DFT results

amorphous InGaZnO4, Ga atom (with a share of the trapped electrons; neighbours O at 1.85, 1.88 and 1.94 Å; nearest metal In at 2.69 Å; 3.0 Å from the defect) at interstitial H (charge -1; as a hydroxyl; nearest metals Ga at 2.4 Å, Zn at 2.7 Å, In at 2.7 Å, Ga at 2.9 Å and Ga at 3.0 Å); r2SCAN ΔSCF (remark: not checked against measurements; a learned potential made the glass; metals trap two of the electrons, and in HSE06 such forms are almost never as stable as charge +1; includes a lasting rearrangement of the glass; without the cell's charged background, about 0.2 eV higher per unit of positive charge); core-level Ga 2p binding-energy shift (relative to its element's mean in the defect-free film) -0.53 eV